Within vdW-DF2, SiH$_{4}$ on clean CoSi$_{2}$(111) with a Si-Co-Si trilayer termination (molecularly adsorbed at 0.91 per nm²) (remark: not checked against measurements; at best metastable, as a reacted form is lower in r2SCAN+rVV10) is found to have an adsorption energy, negative when adsorption is favourable of -0.19 eV.
one antimony atom on free-standing monolayer 1H-MoSe$_{2}$ with a vacancy of one molybdenum and three of its selenium neighbours (cut from the upper face) (at the top of the penetration barrier) was studied in r²SCAN+rVV10, where its out-of-plane position relative to the sheet centre plane equals -1.10 Å, its q$_{Bader}$(Sb) equals 0.43 e, its Hirshfeld spin population of Sb, N↑ − N↓ equals 0.07 Bohr magnetons, its total spin magnetic moment equals 1 Bohr magnetons, its nearest-neighbour Sb–Se distance equals 2.63 Å and its nearest-neighbour Sb–Mo distance equals 2.64 Å.
the TS of the protolysis TiF4(g) + (CH3)2NNH2(g) → Ti(CH3N(CH3)NH)F3(g) + HF(g) (on the singlet surface) was studied in ωB97X-D3(BJ), where its d(Ti–F) of the breaking bond equals 2.30 Å, its Mayer bond order of the breaking Ti–F bond equals 0.32, its d(H–N) of the breaking bond equals 1.39 Å, its Mayer bond order of the breaking H–N bond equals 0.29, its incipient Ti–N bond distance equals 2.02 Å and its Mayer bond order of the forming Ti-N bond equals 1.06.
A vacancy of B next to interstitial H in BN (F-43m) (in its lowest form at each charge) was studied in DD-r²SCAN (remark: not checked against measurements), where its relaxation volume in charge state -1 with the Fermi level at the valence band maximum equals 2.4 Å³, its relaxation volume (charge state -1, electron reservoir at the CBM) equals 1.8 Å³, its min. slope of formation energy vs. (001) biaxial tensile strain across orientational variants of the defect, q = -1, E$_{F}$ = VBM equals -129 meV/%, its (dE_f/dε_∥)_max over orientations, (001) biaxial strain, tension positive, q = -1, E$_{F}$ = E$_{VBM}$ equals -81 meV/%, its strain sensitivity of the defect formation energy under [110] uniaxial tensile stress, signed minimum over orientations (q = -1, Fermi level at VBM) equals -92 meV/% and its maximum strain derivative of the defect formation energy over orientations, uniaxial tension along [110], charge state -1, Fermi level at the VBM equals -32 meV/%.
interstitial H in amorphous In-Zn oxide (In:Zn = 1:5) (150-atom sample no. 6) was studied in r2SCAN (remark: a learned potential made the glass; the activation energy is too high, to judge by measurements), where its long-range migration barrier from the lowest-energy site, charge state +1 equals 0.99 eV.
Within optB88-vdW//rev-vdW-DF2, the reaction CHNH* → CH* + NH* on Si-terminated NiSi2(111) (remark: the same calculation in rev-vdW-DF2 missed its lab check; the surface itself rearranges) is found to have an E$_{TS}$ − E$_{IS}$, with the adsorbed reactant as initial state of 1.76 eV.
gaseous Si(GeH3)Cl3 (name: trichloro(germyl)silane) was studied in ωB97X-D3(BJ), where its R_Si–Ge equals 2.350 Å, its central atom–ligand distance d(Si–Cl) equals 2.038 Å, its chlorine–silicon–chlorine angle equals 108 ° and its angle subtended at Si by Cl and Ge equals 111 °.
The reaction [C4H9S]* + Ru(tmm)(CO)3 → [C4H9S]Ru(tmm)(CO)2* + CO (Ru(tmm)(CO)3 = tricarbonyl(trimethylenemethane)ruthenium) at a full inhibitor layer of butanethiol (bound by BuSH → C4H9S* + ½ H2; 5.4 per nm²), less one molecule per cell, on bare Pt(111) (1.67 nm² cell) was studied in optB88-vdW//r²SCAN+rVV10 (remark: not checked against measurements), where its reaction energy from the separated reactants to the separated products equals 1.59 eV.
P on Ga's site in β-Ga2O3 (C2/m) (on the 4i site with 4 O neighbours at a mean 1.85 Å) was studied in HSE06, where its r$_{min}$(P–O), charge state q = +2 equals 1.54 Å and its off-center displacement of P (charge state +2) equals 0.04 Å.
missing O atom with H added, near the boundary of amorphous Al$_{2}$O$_{3}$ on amorphous InGaZn$_{4}$O$_{7}$ (0.7 Å deep in a-Al$_{2}$O$_{3}$, measured from interface 1) was studied in HSE06 (remark: one site in one model; includes a wider rearrangement of the stack; a lower structure may be missing; the passivant doesn't stay bonded at the defect; its depth differs with its charge; not checked against measurements), where its hydrogen binding energy with respect to interstitial H 4.5 Å into amorphous Al$_{2}$O$_{3}$ (positive = bound), Fermi level at the valence-band maximum of amorphous InGaZn$_{4}$O$_{7}$ equals 0.21 eV, its binding energy (positive if bound) relative to interstitial H 4.5 Å into the amorphous Al$_{2}$O$_{3}$, Fermi level at mid-gap of amorphous InGaZn$_{4}$O$_{7}$ equals 0.21 eV and its binding energy relative to interstitial H 4.5 Å into amorphous Al$_{2}$O$_{3}$, bound positive, Fermi level at the amorphous InGaZn$_{4}$O$_{7}$ conduction band edge equals 0.21 eV.
C_O+F near the a-SiO$_{2}$/a-InGaZnO$_{4}$ interface (model 2) (6.6 Å deep in a-InGaZnO$_{4}$, measured from interface 1) was studied in HSE06 (remark: one site in one model; includes a wider rearrangement of the stack; an unsure charge correction; not checked against measurements), where its fluorine binding energy with respect to interstitial F 7.0 Å into amorphous InGaZnO$_{4}$ (positive = bound), Fermi level at the valence-band maximum of amorphous InGaZnO$_{4}$ equals -2.32 eV, its F dissociation energy to interstitial F 7.0 Å into a-InGaZnO$_{4}$, E$_{F}$ at mid-gap of a-InGaZnO$_{4}$ equals 0.76 eV and its binding energy of F relative to interstitial F at 7.0 Å into the amorphous InGaZnO$_{4}$, positive for bound, E$_{F}$ at the a-InGaZnO$_{4}$ CBM equals 0.76 eV.
Within r²SCAN+rVV10, O3 adsorbed on bare C54-TiSi2(001) (coverage 0.64 per nm², reacted: split into 3 × O (on Si and Ti), 2 O-O bonds opened) (remark: may include a relaxation of the slab itself; the thin slab distorts; the surface is metastable, as it has a lower form) is found to have a shortest O-Ti bond length between adsorbate and surface of 1.86 Å and a shortest O-Si bond length between adsorbate and surface of 1.61 Å.
aqueous-phase scission of the tin–oxygen bond in Sn(OH)$_{3}$-OSn(OH)$_{3}$ (a molecular model for SnO$_{2}$) by the F⁻ ion (1 further explicit water, etchant at 1 mol/L, a path on which the metal first binds the new group) was studied in ωB97M-V/SMD//B3LYP-D4 (remark: this method missed its lab check; in ωB97M-V/SMD it lies below a neighboring minimum, so is no barrier from that side; includes the metal's uptake of water; the metal may hold too few waters; with so few waters the separated reactants lie too high, so the etchant seems too reactive; forms with a further bridge, which can be much lower, were left out), where its Gibbs free energy of the first transition state (Sn-F bond formation and H transfer) relative to the separated reactants at 25 °C equals -52.9 kJ/mol.
Within r²SCAN+rVV10, a vacuum-separated Hf$_{0.5}$Zr$_{0.5}$O$_{2}$ (010) slab containing 3 cation layers and constructed from the monoclinic structure (space group P21/c) (bare, with alternating planes of hafnium and zirconium) (remark: not checked against measurements; it may have no barrier to the lower form; only metastable) is found to have an eff. coordination no., cation layer 1 from the higher-vacuum-level side of 4.6, an eff. coordination no., cation layer 2 from the higher-vacuum-level side of 6.0 and an eff. coordination no., cation layer 3 from the higher-vacuum-level side of 5.1.
Within PBE0-D3(BJ), the gas-phase reaction TiCp(OMe)3 + H2 → TiCpH(OMe)2 + MeOH (remark: not checked against measurements) is found to have an enthalpy change of the reaction at 298 K of 108.6 kJ/mol and a reaction entropy at 298 K and 1 bar of 36 J/(mol K).
A Ga atom (bonded to 4 O; 3.70 Å from the defect) at an O vacancy (charge +2; the missing O was bonded to 1 Ga and 2 Zn; nearest metals Ga at 1.9 Å, Zn at 2.9 Å, Ga at 2.9 Å, Zn at 3.0 Å and Zn at 3.1 Å) in a-Ga-Zn-O (cation ratio Ga:Zn = 2:1) was studied in r2SCAN (remark: not checked against measurements; a learned potential made the glass; without the cell's charged background, about 0.2 eV higher per unit of positive charge; with the core hole its sign may differ), where its initial-state Ga 1s core-level binding energy shift relative to the Ga average in the defect-free film equals -0.10 eV and its Ga 1s BE shift (initial state only, same atom, defective minus pristine) equals 0.24 eV.
Within a collision-limit estimate on r²SCAN-D4//PBE0-D3(BJ) with Lindemann falloff, the gas-phase reaction cyclo[CH(CH3)CH2CH2CH2CH2] → cyclo[CH2CH2CH2CH2CH] + CH3 (remark: not checked against measurements) is found to have a log10 of the upper-bound first-order rate constant (s⁻¹) at 300 °C under 100 Pa of N$_{2}$ of -10.0.
an isolated Sr⁰–Pd⁰ atom pair (lowest state found, E$_{int}$/V$_{nn}$, with V$_{nn}$ the nuclear repulsion energy) was studied in scalar-relativistic r²SCAN (remark: not checked against measurements), where its screening function at an interatomic distance of 0.7 Å equals 0.0241, its screening function at an interatomic distance of 0.8 Å equals 0.0167, its screening function at an interatomic distance of 0.9 Å equals 0.0113, its screening function at an interatomic distance of 1 Å equals 0.00759, its screening function at an interatomic distance of 1.1 Å equals 0.00514 and its screening function at an interatomic distance of 1.2 Å equals 0.00349.
gaseous Ir(hfac)(cod) (cod: 1,5-cyclooctadiene, hfac: hexafluoroacetylacetonato) was studied in PBE0-D3(BJ), where its molecular dipole moment equals 2.40 D, its energy of the highest-lying occupied molecular orbital equals -6.27 eV, its calculated HOMO–LUMO gap equals 3.55 eV, its vibrational zero-point energy equals 661.4 kJ/mol, its standard molar entropy at 298 K equals 609 J/(mol K) and its harmonic IR peak position of the most intense band equals 1239 cm⁻¹.
Within rev-vdW-DF2//r²SCAN+rVV10, the removal of one surface atom as RuO4(g) on clean Ru(10$\bar{1}$0) surface after uptake of 26.2 O atoms/nm² (0.92 nm² supercell) (remark: not checked against measurements; a rebuilt layer, which a real surface needn't reach; an upper bound; its electronic state is in doubt; r2SCAN+rVV10's magnetism here may be an artefact) is found to have an energy required for removal at the least strongly held site found, any ligands being taken from the surface of 5.88 eV.
Within transition-state theory on ωB97M-V//r²SCAN+rVV10, the reaction BCl3 → BCl2* + Cl* (with further changes of bonds, opening one of the surface's Si-Ge bonds) on Si$_{0.5}$Ge$_{0.5}$(100)-(2×1) with the dangling bond of each dimer atom saturated by one Cl (surface cell area 1.22 nm², p = 10 Pa) (remark: r2SCAN+rVV10 missed its lab check on sticking probabilities; one random arrangement of the alloy; other bonds change too) is found to have a decadic logarithm of the reverse reaction rate constant, k in s⁻¹, at 250 °C of 6.2.
cyclo[CCHCHCHCHCH]* → cyclo[CCCHCHCHCH]* + H* on Mo(321) was studied in RPBE//rev-vdW-DF2 (remark: not checked against measurements), where its surface reaction energy ΔE, each adsorbate in its own cell equals -0.59 eV.
The B$_{\mathrm{Si}}$-P$_{\mathrm{Si}}$ complex in low quartz (silica) (lowest-energy configuration for each charge state) was studied in HSEsol (remark: the supercell may bias an open shell's anisotropy; not checked against measurements), where its minimum eigenvalue of the elastic dipole tensor P(q = +1), electron chemical potential at the VBM (positive for a defect that expands the host) equals -8.4 eV, its intermediate principal double-force moment of the defect (elastic dipole, positive = expansive), charge +1, Fermi level at the top of the valence band equals -5.5 eV and its highest principal component of the elastic dipole tensor, P$_{max}$ (charge state +1, Fermi level at the valence band maximum, positive for expansion of the host) equals -1.8 eV.
Within r2SCAN, an O atom (bonded to 2 Ga and 2 Zn; 3.80 Å from the defect) at interstitial H (charge -1; as H on metal; nearest metals In at 1.8 Å, Zn at 2.2 Å, Zn at 2.9 Å, Zn at 2.9 Å and Ga at 3.1 Å) in a-In–Ga–Zn–O with cation ratio In:Ga:Zn = 1:3:2 (remark: such values missed their lab check; a learned potential made the glass; usually not the lowest form at this charge; includes a lasting rearrangement of the glass) is found to have a C_Q(¹⁷O) of 3.97 MHz and an asymmetry parameter of the nuclear quadrupole interaction of 0.89.
Pt on Sn's site in rutile SnO2 (P42/mnm) (neutral, 1e20 defects/cm³) was studied in PBEsol (partly with r²SCAN force constants) + T-matrix and Boltzmann transport (remark: the same calculation in r2SCAN missed its lab check), where its average phonon-defect scattering rate at 1.5 THz equals 0.65 ns⁻¹, its average phonon-defect scattering rate at 2 THz equals 2.1 ns⁻¹, its average phonon-defect scattering rate at 3 THz equals 16 ns⁻¹, its average phonon-defect scattering rate at 4 THz equals 40 ns⁻¹, its average phonon-defect scattering rate at 6 THz equals 43 ns⁻¹ and its average phonon-defect scattering rate at 8 THz equals 44 ns⁻¹.
An O atom (of a hydroxyl; neighbours Ga at 1.92 Å (which has 5 O), Zn at 2.07 Å (4 O), In at 2.52 Å (5 O); H at 0.992 Å; 0.99 Å from the defect) at interstitial H (charge +1; as a hydroxyl; nearest metals Zn at 2.3 Å, Ga at 2.4 Å, Zn at 2.7 Å, In at 2.8 Å and Ga at 2.9 Å) in a-In–Ga–Zn–O with cation ratio In:Ga:Zn = 3:1:2 was studied in r²SCAN ΔSCF (remark: a learned potential made the glass; without the cell's charged background, about 0.2 eV higher per unit of positive charge), where its O 1s XPS binding energy shift vs. the mean over O atoms in the defect-free film equals 1.47 eV.
A surface O atom (bonded to 3 Hf, and to Zr of the adsorbate; 0.4 Å below the adsorbate-free surface's top heavy atom) beside intact adsorbed ZrCl4 on bare monoclinic HfO2(-111) (coverage 0.76 per nm²) was studied in r²SCAN+rVV10 (remark: partly dissociated, with a bond stretched by over 18%), where its smallest bonded O–Hf distance equals 2.11 Å, its d$_{max}$(O–Hf) equals 2.55 Å and its distance from surface O to the bonded Zr atom of the adsorbate equals 2.11 Å.
A Zn atom (bonded to 5 O; to 4 O without the defect; 2.54 Å from the defect) at interstitial H (charge -1; as a hydroxyl; nearest metals Zn at 2.5 Å, Zn at 2.5 Å, Ga at 2.7 Å, In at 2.9 Å and Ga at 3.0 Å) in amorphous InGaZnO4 was studied in r2SCAN (remark: not checked against measurements; a learned potential made the glass; it may ionize in a larger cell; metals trap two of the electrons, and in HSE06 such forms are almost never as stable as charge +1; without the cell's charged background, about 0.2 eV higher per unit of positive charge; with the core hole its sign may differ), where its initial-state Zn 1s core-level binding energy shift relative to the Zn average in the defect-free film equals -0.45 eV and its Zn 1s BE shift (initial state only, same atom, defective minus pristine) equals 0.07 eV.
the gas-phase ion-pair formation e⁻ + ZnEt(OEt) → Zn(OEt)⁻ + C2H5⁺ + e⁻ was studied in ωB97M-V//ωB97X-D3(BJ) (remark: not checked against measurements), where its thermodynamic threshold energy at 0 K equals 9.25 eV.
Within harmonic transition-state theory on r²SCAN+rVV10//rev-vdW-DF2, *Ti(NH$_{2}$)Cl → *Ti(NH)Cl + *H on the N/Ti-terminated TiN(100) facet (remark: the same calculation in rev-vdW-DF2 missed its lab check on barriers; the barrier may be too low, as DFT didn't follow the whole path) is found to have a log10 of the forward rate constant in s⁻¹ at 200 °C of 5.2, a log10 of the forward rate constant in s⁻¹ at 300 °C of 6.5, a log10 of the forward rate constant in s⁻¹ at 400 °C of 7.5 and a base-10 logarithm of the per-site reverse rate constant in s⁻¹ at 300 °C and unit coverages of 9.9.
Within r²SCAN+rVV10, the reaction SiH3* + H* → SiH2* + H2(g) (elimination from an adsorbed fragment; the group's H leaves with the other site's H) at two neighbouring top atoms (C-SiH3 and C-H) on otherwise hydrogen-covered (000$\bar{1}$) face of 4H-SiC (cell area 0.98 nm²) (remark: not checked against measurements) is found to have an activation energy of 3.74 eV and a reverse barrier height measured from the adsorbed product state of 1.79 eV.
The ligand transfer F* + SiCl4 → Cl* + SiFCl3, which hands Cl to the added Al atom (originally bonded to 5 F; already with 2 Cl in place of as many F) on (01$\bar{1}$2) face of α-AlF$_{3}$ after addition of one AlF$_{3}$ formula unit (1.92 nm² supercell) was studied in r²SCAN+rVV10 (remark: this method missed its lab check on barriers; a higher saddle may lie on the way; other bonds change too; the barrier may be largely the molecule's release from another site; the product has a lower form), where its maximum energy climb along the path through desorption, from any state to a later one equals 1.33 eV.